* Mn6GaAgN2 in Fm-3m: PET-OMat-S (machine-learned potential) G_Hill 28.50 GPa, VRH-averaged elastic modulus E 75.90 GPa, single-crystal elastic constant C11 107.8 GPa, single-crystal elastic constant C12 58.92 GPa, single-crystal elastic constant C44 31.57 GPa
* La2FeAlO6 in P4/mmm: SevenNet-l3i5 (machine-learned potential) G_Hill 90.36 GPa, VRH-averaged elastic modulus E 209.3 GPa, single-crystal elastic constant C11 229.9 GPa, single-crystal elastic constant C12 12.98 GPa, single-crystal elastic constant C13 50.55 GPa, single-crystal elastic constant C33 234.2 GPa